* Pt2BiSb (Pbcm): r2SCAN+rVV10 V/N 21.7 Å³/atom
* SrZn13S14 (P3): r2SCANh calculated E_gap 3.35 eV
* K3InS3 (C2/m): r²SCAN shear modulus 10 GPa, Young's modulus (Y) 27 GPa
* LuNbO4 (lutetium niobate) (I41/amd): r²SCAN net magnetization 0.00 μ_B/atom
* CrCoP (P-62m), (11-21) surface: RPBE (remark: on the CrP side of (11−21), next to Co and Cr) dissociative adsorption barrier of gas-phase N2 (RPBE) 1.86 eV
* Nb2Ni5Cu (021) surface (Pmm2), non-spin-polarized: r²SCAN surface formation energy 2.46 J m-2
* In8Ga3N11 (P21): r²SCAN shear modulus 68 GPa, Young's modulus (Y) 179 GPa
* YTa(BF4)2F6 (P422): r²SCAN calculated smallest direct gap 6.32 eV
* Mg3B2N4 (113) surface (Ccce): r²SCAN (remark: may be polar) surface formation energy 1.02 J m-2
* ZrVZn4 (F-43m), (331) surface: r²SCAN surface formation energy 1.80 J m-2
* In4GaAs5 (11-20) surface (R3m): r2SCAN+rVV10 surface formation energy 0.68 J m-2
* HfTa9O25 (P-1), element: O, face: (0 1 0): r²SCAN formation energy of a surface O vacancy -0.88 eV
* CrTa12O33 (C2): HSE calculated smallest direct gap 3.28 eV
* LiBiNi30O32 (P4/mmm), neutral Ni vacancy defect (v_Ni): r2SCAN+U total magnetic moment difference (cell with one vacancy minus perfect cell) 4 μ_B
* CsNbN2 (100) surface (I-42d): r²SCAN VBM depth below vacuum 2.85 eV
* TaO2F (tantalum dioxyfluoride) (P-6m2): HSE calculated E_gap 4.42 eV; vs measured: TaO2F (Pm-3m): optical gap = 4.1 eV (powder, diffuse reflectance)
* PbO2 (P-1): GGA-PBEsol formation energy from the elements -0.81 eV per atom; vs measured: PbO2 (tetragonal, P42/mnm): formation enthalpy = -277.4 kJ/mol (298 K)
* BeSe (beryllium selenide) (P42/mnm), (001) facet: r²SCAN surface formation energy 0.49 J m-2
* CsSc4FeIrTe2 (P4/mmm), non-spin-polarized: r²SCAN formation energy from the elements -0.93 eV per atom
* monoclinic indium germanate: HSE calculated smallest direct gap 3.82 eV; vs measured: band gap = 4.43 eV
* alpha-sodium aluminate, Sr incorporated on the Na sublattice (Sr_Na): the study of a defect (r2SCAN, against HSE06's band edges) ΔH_f of the defect at E_F = E_VBM + E_g/2 in its most favorable growth limit 0.97 eV
* LiCa7Fe8Te8O48 (P1): r2SCAN+U crystal density 4.62 g/cm^3, formation energy ΔE_cp relative to the most competing phases 56 meV per atom
* Ti2FeCo3Ga2 (Pn-3m): r²SCAN net magnetization 0.00 μ_B/atom
* RbNaTeO3 (P21/c), (011) surface, against: Si: HSE06, as a correction to r2SCAN+rVV10 HSE06 ionisation potential (IP) 5.48 eV, EA (HSE06) 0.64 eV